Calculated properties

A surface Co atom (bonded to H and 9 Co; level with the adsorbate-free surface's top heavy atom; one of 3 alike) beside the adsorbed product of the step aniline → NHPh* + H* (aniline dissociates at a bond to H) on pristine cobalt (0001) substrate (at a coverage of 1.19/nm²) was studied in RPBE ΔSCF on r2SCAN+rVV10 geometries (remark: its lab check passed, but had no case like this; its calibration, in a metal, may not carry over; the product may have lower forms; about the mean of a spin-split line), where its Co 2p3/2 binding energy (referenced to the Fermi level, calibrated to one measured line) equals 778.17 eV.
Within rev-vdW-DF2//r2SCAN+rVV10, the reaction O-H* + HfCp(NMe2)3 → O-Hf(NMe2)3* + CpH (HfCp(NMe2)3 = (cyclopentadienyl)tris(dimethylamido)hafnium) on methylated a-SiO2 (SiOCH model) with 2.8 Si-CH3 and 1.4 OH per nm² (1.45 nm² surface unit cell) (remark: r2SCAN+rVV10 missed its lab check on barriers; one patch of a glass that a learned potential made; the slab may have a lower form) is found to have a transition-state energy relative to the adsorbed state of 1.11 eV and an ETS relative to the separated reactants of 0.19 eV.
Within RPBE//r2SCAN+rVV10, the reaction O-H* + Zr(NMe2)4 → O-Zr(NMe2)3* + HNMe2 (Zr(NMe2)4 = tetrakis(dimethylamido)zirconium) on TiN(111) covered by a complete O layer continuing the N sublattice, with H on one third of the O atoms (0.93 nm² surface unit cell) (remark: not checked against measurements) is found to have a reaction energy from the separated reactants to the separated products of -0.35 eV.
Within r2SCAN ΔSCF on r2SCAN+rVV10 geometries, a surface Ru atom (bonded to 6 Al and 4 Ru, and to Ti of the adsorbate; 0.1 Å below the adsorbate-free surface's top heavy atom) beside reacted TiCl4 (split into Cl3Ti (on Al and Ru) and Cl (on Al and Ru)) on bare RuAl (110) substrate (at a coverage of 1.00/nm²) (remark: its lab check passed, but had no case like this; its calibration, in a metal, may not carry over; other products may be lower) is found to have a Ru 3d5/2 binding energy (referenced to the Fermi level, calibrated to one measured line) of 279.13 eV.
the gas-phase ion-pair formation e⁻ + CF3COMe → CH3C(O)CF2⁺ + F⁻ + e⁻ (parent molecule: 1,1,1-trifluoroacetone) was studied in PBE0-D3(BJ)//ωB97X-D3(BJ) (remark: not checked against measurements), where its thermochemical threshold Eth(0 K) equals 10.35 eV.
An O atom (bonded to 1 In, 1 Ga and 1 Zn; 3.54 Å from the defect) at an O vacancy holding one H (charge +1; as H on metal; the missing O was bonded to 2 In and 2 Zn; nearest metals Zn at 1.8 Å, In at 2.2 Å, Zn at 2.6 Å, In at 3.1 Å and Ga at 3.1 Å) in a-In–Ga–Zn–O with cation ratio In:Ga:Zn = 3:1:1 was studied in r2SCAN (remark: not checked against measurements; a learned potential made the glass; without the cell's charged background, about 0.2 eV higher per unit of positive charge; with the core hole its sign may differ), where its initial-state contribution to the O 1s binding energy shift from the average over O atoms in the defect-free film equals 0.32 eV and its initial-state O 1s core-level binding energy shift relative to the same atom in the defect-free structure equals -0.08 eV.
Within HSE06 ΔSCF on r2SCAN geometries, a vacancy on the oxygen sublattice in tetragonal rutile tin dioxide (charge +2, atom: O with 3 Sn at 2.02 to 2.21 Å, 2.5 Å from the defect) (remark: such values missed their lab check) is found to have an O 1s BE shift vs. pristine crystal of 1.31 eV.
Within CCSD(T)//ωB97X-D3(BJ), TaCl3(NH2) → TaCl2(NH2) + Cl (gas phase) (remark: not checked against measurements; a ground state's spin is unsure) is found to have a bond strength (BDE, 0 K) of 4.40 eV.
Y-substituted polar orthorhombic ZrO2 with Y on 6.25% of cation sites and 1.56% of the O sites vacant to compensate it ((001) film, equibiaxial strain +2%, one SQS realization, cell contents Zr30Y2O63) was studied in LDA (remark: not checked against measurements), where its calculated bandgap (counting any defect levels) equals 3.29 eV.
a pair of neutral Y and Sn atoms in vacuum (interaction energy as a fraction of the bare internuclear repulsion, lowest state identified) was studied in scalar-relativistic r2SCAN (remark: not checked against measurements), where its Coulomb screening function at an internuclear distance of 0.3 Å equals 0.122, its Coulomb screening function at an internuclear distance of 0.35 Å equals 0.0977, its Coulomb screening function at an internuclear distance of 0.4 Å equals 0.0772, its Coulomb screening function at an internuclear distance of 0.45 Å equals 0.0616, its Coulomb screening function at an internuclear distance of 0.5 Å equals 0.0503 and its Coulomb screening function at an internuclear distance of 0.6 Å equals 0.0349.
A defect pair of an oxygen dopant on a carbon site and a phosphorus dopant on a silicon site in 4H-silicon carbide (4H polytype, charge +1, Cs symmetry, atom: the defect's O, with 3 Si as neighbours) was studied in PBEsol at r2SCAN's lattice, where its Einstein wavenumber ν̃_E in the stiffest direction with the remaining atoms held fixed equals 541 1/cm.
a free-standing ZrO2 slab (parent phase: monoclinic P21/c, orientation: (110), cation layers: 8) (pristine surface, (1×2) cell) was studied in one-shot HSE06 on r2SCAN+rVV10 orbitals and geometries (remark: not checked against measurements; the k-mesh can miss a band edge), where its electron affinity measured from the bulk EC to the mean of the two surface vacuum levels equals 1.50 eV.
The ligand transfer F* + AlCl(CH3)2 → CH3* + AlFCl(CH3), which hands CH3 to a top Zr atom (originally bonded to 6 F; already with 2 CH3 in place of as many F) on β-ZrF4 (100) facet (surface unit cell of 1.54 nm²) was studied in RPBE//r2SCAN+rVV10 (remark: r2SCAN+rVV10 missed its lab check on barriers; a higher saddle may lie on the way; a lower path may exist; the barrier may be largely the molecule's release from another site; the ligand ends on another atom; the saddle may be that of another motion; this method's largest rise lies between other states), where its effective activation energy Ea,eff (largest uphill climb from any state to a later one, desorption included) equals 1.73 eV.
Within r2SCAN+rVV10, an unsupported 12-cation-layer (101) slab cleaved from ferroelectric o-HfO2 (Pca21) (1 O²⁻ relocated to the positive face from the negative face for every 73 Å², 1 by 2 surface cell, polar direction parallel to c) (remark: not checked against measurements) is found to have an interplanar spacing of cation planes 7 and 8, indexed from the surface the polarization points toward of 1.806 Å, an interplanar spacing of cation planes 8 and 9, indexed from the surface the polarization points toward of 1.817 Å, an interplanar spacing of cation planes 9 and 10, indexed from the surface the polarization points toward of 1.806 Å, an interplanar spacing of cation planes 10 and 11, indexed from the surface the polarization points toward of 1.880 Å and an interplanar spacing of cation planes 11 and 12, indexed from the surface the polarization points toward of 1.662 Å.
Within r2SCAN, an In atom (neighbours O at 2.07, 2.12, 2.16, 2.51 and 2.55 Å; nearest metal In at 3.14 Å; 2.01 Å from the defect) with the most spin in its sphere at an O vacancy (charge +1; the missing O was bonded to 3 In; nearest metals In at 1.9 Å, In at 2.0 Å, In at 2.6 Å, Ga at 2.9 Å and In at 3.1 Å) in amorphous InGaZnO4 of low density (5.53 g/cm³) (remark: not checked against measurements; a learned potential made the glass; this method's Ga and In couplings were 30 to 70% too small in two measured radicals; the isotropic part lacks core polarization; this form is never the stable one in HSE06) is found to have an A_iso(¹¹⁵In) of 2335 MHz, a principal ¹¹⁵In hyperfine coupling constant of least magnitude of 2268 MHz, an intermediate-magnitude principal value of the ¹¹⁵In hyperfine tensor of 2270 MHz and a ¹¹⁵In A-tensor principal value (largest by absolute value) of 2469 MHz.
Within r2SCAN+rVV10, a surface Ru atom (bonded to O and 9 Ru, and to Cl of the adsorbate; 1.1 Å below the adsorbate-free surface's top heavy atom; one of 2 alike) beside intact adsorbed BCl3 on Ru(0001) slab with an ordered (2×2) overlayer of O adatoms in threefold hcp positions (¼ monolayer) (at a coverage of 0.99/nm²) (remark: at best metastable, as a reacted form is lower) is found to have a bond distance R(Ru–O) of 2.03 Å, a shortest Ru–Ru bond length of 2.58 Å, a largest bond length d(Ru–Ru) of 2.86 Å and a surface–adsorbate Ru–Cl bond length of 2.52 Å.
An O atom (bonded to 2 In and 2 Zn; 3.66 Å from the defect) at interstitial H (charge +1; as a hydroxyl; nearest metals Zn at 2.5 Å, Zn at 2.5 Å, In at 2.7 Å, In at 2.9 Å and Zn at 3.1 Å) in amorphous In-Zn-O with In:Zn = 1:2 was studied in r2SCAN (remark: such values missed their lab check; a learned potential made the glass; includes a lasting rearrangement of the glass; the sign means little, as η is near 1), where its nuclear quadrupole coupling constant C_Q of ¹⁷O equals 1.86 MHz and its quadrupolar asymmetry parameter ηQ equals 0.99.
Within r2SCAN+rVV10, the reaction F* + H* → HF(g) (recombinative desorption) at two bonded surface atoms (Si-F and Ge-H) on Si(110) with all other surface sites terminated by H (1.25 nm² surface cell) (remark: not checked against measurements) is found to have a ΔE_rxn (to separated products) of 2.89 eV, a reaction energy (to the adsorbed products, before desorption) of 2.63 eV and an energy required to desorb the gaseous product of 0.26 eV.
Within r2SCAN, chlorine incorporated in place of oxygen in an amorphous In-Zn-O network (In-to-Zn ratio of 2 to 1) (on a fourfold-coordinated O site with In (2.11, 2.14, 2.16 Å) and Zn (2.39 Å) neighbors in the pristine host) (remark: a learned potential made the glass; not checked against measurements; one site in one model; in a larger cell the conduction band may take its electrons; includes a lasting rearrangement of the glass) is found to have a (-1/+1) level's depth below the conduction band minimum of -0.86 eV.
The etch step (*Si)2(*SiH)SiBr + HF(g) → (*Si)2SiBrF + *SiH2 (HF breaking the Si-Si dimer bond) on (2×1)-reconstructed Si(100) surface with each dimer atom capped by a single H (1.18 nm² supercell) was studied in RPBE//r2SCAN+rVV10 (remark: not checked against measurements), where its reactant adsorption energy (negative if bound) equals -0.01 eV and its product energy relative to the separated reactants equals -0.54 eV.
Within transition-state theory on optB88-vdW//r2SCAN+rVV10, bis(tert-butylimido)bis(dimethylamido)molybdenum adsorbed on a full inhibitor layer of butanethiol (bound by BuSH → C4H9S* + ½ H2; 5.9 per nm²), less one molecule per cell, on clean (110) surface of molybdenum (A = 1.54 nm², P = 10 Pa) (remark: not checked against measurements; its electronic state is in doubt; with estimated vibrations) is found to have a base-10 logarithm of the equilibrium fractional coverage of the intact adsorbate at 250 °C, without reactions of -6.8.
Within r2SCAN+rVV10, wurtzite GaN with Ca on 12.5% of the cation sites and Sn on 12.5% of the cation sites (stress-free, one quasi-random Ga36Ca6Sn6N48 cell) (remark: not checked against measurements) is found to have an ε11^S (static, ⊥ c) of 10.76 and a static dielectric constant parallel to c at constant strain, ε∥^S of 11.97.
Thiophene adsorbed on clean (111) surface of copper (A = 0.88 nm², P = 10 Pa) was studied in transition-state theory on rev-vdW-DF2//r2SCAN+rVV10 (remark: this method missed its lab check on desorption), where its base-10 logarithm of the equilibrium fractional coverage of the intact adsorbate at 250 °C, without reactions equals -6.7.
The etch step CH2F2(g) → CH2F (on 1 O and 1 Zn) + F (on 1 Zn) (CH2F2 breaking its C-F bond) on bare wurtzite ZnO(10-10) (1.34 nm² cell) was studied in r2SCAN+rVV10, where its barrier ZPE correction (referenced to the adsorbed initial state) equals -0.05 eV, its ZPE correction to ETS (referenced to the separated reactants) equals -0.02 eV, its change in zero-point energy upon adsorption, before reaction equals 0.04 eV and its vibrational zero-point correction to the product energy with respect to the infinitely separated reactants equals -0.01 eV.